Simulation summary

DFT-r2SCAN gives CdAl4Sb4S in R3m a ΔE for the lowest-energy site swap of two unlike atoms of 0.70 eV.
r²SCAN+rVV10 gives the Ni3Zr3Sb4 (321) surface in I-43d (spin polarisation off) (remark: may be polar) a surface energy γ of 1.6 J m-2.
DFT-r2SCAN predicts that AsTe in Fm-3m has a heat of formation of 0.2 eV atom⁻¹.
DFT-r2SCAN gives Al18Ni12Er6N in Amm2 (spin polarisation off) a heat of formation of -0.7 eV atom⁻¹.
RPBE gives Mn4BaRbAs4 in P4/mmm (compare: elements) a volume calculated with the RPBE functional of 24.67 Å³ per atom, a ΔE_f (RPBE) of -0.527 eV atom⁻¹ and a maximum local magnetic moment (RPBE) of 3.48 Bohr magnetons.
r²SCAN+rVV10 gives the (110) surface of Mg4NiRh in I422 (no spin) a surface energy γ of 1.3 J m-2.
DFT-r2SCAN gives the hexagonal perovskite Nb6CoBa8O24 (0001) surface a ΔE_F* (r2SCAN) of 0.676 eV.
DFT-r2SCAN predicts that the (001) surface of AuInSe2 in I-42m has a valence band maximum below the vacuum level of 6.3 eV.
a hydrogen-like model (on r²SCAN+rVV10's band mass) gives a Li interstitial (Li_{i}) in Ga3CuAs2Te2 in P-4m2 (remark: a hydrogen-like estimate) a donor level below the CBM of 0.01 eV and an ionisation energy of the defect's deepest level with respect to the closer band edge of 0.01 eV.
DFT-HSE06 predicts that Zn2SnSiP4 in I-4 has a theoretical band-gap energy of 2.0 eV.
DFT-r2SCAN gives the (013) surface of TaNiGe in Pnma (no spin) a surface energy γ of 2.2 J m-2.
r²SCAN+rVV10 predicts that Y2N in R-3m has a largest local moment of 0.12 Bohr magnetons, a net magnetization of 0.00 T, an absolute DOS spin polarization at E_F of 0.00 % and an energy of the lowest non-ferromagnetic order relative to the ferromagnetic state of -13 meV per magnetic atom.
r²SCAN+rVV10 gives the TiTe5 (010) surface in Cmcm a vacuum work function of 4.5 eV.
DFT-r2SCAN gives Cu3AsO4 in I-42m a heat of formation of -0.7 eV atom⁻¹.
DFT-r2SCAN predicts that Ba2CaSeO6 in Fm-3m has a net magnetization of 0.0 μB/atom.
PET-MAD, on structures that it relaxed and DFT didn't predicts that the WTiB (010) surface in Cmcm (remark: on the Ti side of (010), next to B and Ti) has an E_ads(dissociated CO, adjacent fragments, MLIP//MLIP) of -5.21 eV.
rev-vdW-DF2 predicts that Bi4P2Te3 in P-3m1 has a heat of formation of -0.1 eV atom⁻¹.
DFT-r2SCAN predicts that HgMg2Te3 in I-4m2 has a heat of formation of -0.8 eV atom⁻¹.
DFT-r2SCAN gives a (100)-oriented surface of kyawthuite (BiSbO4) in C2/c (remark: may be polar) a surface energy γ of 1.7 J m-2.
G₀W₀@r²SCAN predicts that Ac3TlO6 in Cmc2_1 has a lowest direct QP gap from one-shot GW starting from r2SCAN of 3.46 eV and a direct QP gap minus fundamental QP gap (G_0W_0 from r2SCAN) of 0.09 eV.
DFT-r2SCAN predicts that W2Ta5 in R-3m has a density ρ of 17.41 g/cm^3, an E_hull (compound itself excluded from the hull) of 5 meV per atom, a cohesive energy E_c of 8.02 eV atom⁻¹ and an electronic DOS g(E_F) of 0.94 per eV per atom.
Experiment gives Mg2Si (Fm-3m) a bulk modulus of 57 GPa. DFT-PBEsol predicts that Mg2Si in Fm-3m has a compression modulus of 56 GPa.
DFT-r2SCAN gives Ir2MgY2 in Immm a net magnetization of 0.0 μB/atom.
DFT-PBEsol gives the CoZrP (013) surface in Pnma (spin polarisation off) a surface energy γ of 2.3 J m-2.
DFT-HSE06 predicts that Sr2RbAs5 in Cmc2_1 has a theoretical band-gap energy of 1.0 eV.
DFT-r2SCAN gives Al8Cr4Dy in I4/mmm a heat of formation of -0.3 eV atom⁻¹.
HSE06+D3 gives Bi2Ca2Se5 in P-3m1 a theoretical band-gap energy of 1.3 eV.
DFT-r2SCAN gives a Ne interstitial (Ne_{i}) in GaTa3C in Cmcm an E_b of one added Ne atom of -6.87 eV, a lattice volume expansion due to a single neon interstitial of 11.0 Å3 and a net spin moment change of the simulation cell after inserting one neon atom of 0.00 Bohr magnetons.
DFT-r2SCAN predicts that AlPd48P15 in Cm has a heat of formation of -0.5 eV atom⁻¹.
DFT-r2SCAN gives the Pt2Rh5 (112) surface in C2/m a surface energy γ of 2.1 J m-2.
r²SCAN+rVV10 gives Sn5SbTe4 in I4/mmm a shear modulus G of 26 GPa and a Young modulus of 66 GPa.
DFT-r2SCAN predicts that AlGa2Fe6 in C2/m has a largest local moment of 2.73 Bohr magnetons, a net magnetization of 1.58 T, an absolute DOS spin polarization at E_F of 10 % and an energy of the lowest non-ferromagnetic order relative to the ferromagnetic state of 63 meV per magnetic atom.